## Sn4Cu3AgNi8 (P4/mmm, No. 123)
DFT-HSE06 results
density of states within about 0.4 eV of the Fermi level: 0.366 states/eV per atom

## W2Ta3TiN6 (P3m1, No. 156)
LDA (VWN) results
density of states within about 0.4 eV of the Fermi level: 0.376 states/eV per atom
largest spin moment on one atom: 0.000 μB

## Al6MoTi (P4/mmm, No. 123), neutral aluminum antisite on the molybdenum site, 32-atom supercell
DFT (LDA) results
density of states within about 0.4 eV of the Fermi level: 0.373 states/eV per atom

## Ag4Pt3 (R3, No. 146)
vdW-DF3-opt2 results
density of states within about 0.4 eV of the Fermi level: 0.663 states/eV per atom

## Ga2Ag2Mg2Ba (R-3m, No. 166)
DFT-HSE06 results
density of states within about 0.4 eV of the Fermi level: 0.450 states/eV per atom

## Cu2Co2AlTa (Imm2, No. 44)
AM05 results
density of states within about 0.4 eV of the Fermi level: 0.775 states/eV per atom

## cubic FeBaO3 (Pm-3m, No. 221), germanium at the iron position, site fraction 1/7
DFT-HSE06 results
density of states within about 0.4 eV of the Fermi level: 0.015 states/eV per atom
net spin moment of the cell: 24 μB

## Ga4PBi2Sb (P-42m, No. 111)
rMS-RPBEl results
density of states within about 0.4 eV of the Fermi level: 0.090 states/eV per atom

## In2Zr9Sc (P4/mmm, No. 123), tin at the indium position, site fraction 1/4
DFT-HSE06 results
density of states within about 0.4 eV of the Fermi level: 0.844 states/eV per atom

## Ge5Si2C (Pm, No. 6), antimony at the germanium position (site 3 of 5), site fraction 1/20
GFN1-xTB (tight binding) results
density of states within about 0.4 eV of the Fermi level: 0.217 states/eV per atom

## Sn2CuAu (P-3m1, No. 164), neutral tin vacancy (next to 6 Au), 36-atom supercell
DFT-r2SCAN results
density of states within about 0.4 eV of the Fermi level: 0.348 states/eV per atom

## PtRh2Mg (P4/mmm, No. 123), cadmium at the magnesium position, site fraction 1/8
HSE12s results
density of states within about 0.4 eV of the Fermi level: 0.484 states/eV per atom